Simulation summary

* hexagonal IrRu5 (space group P-62m): PET-MAD-S 1.6 (machine-learned potential) (remark: without LO-TO splitting) top zone-centre optical mode 240 cm⁻¹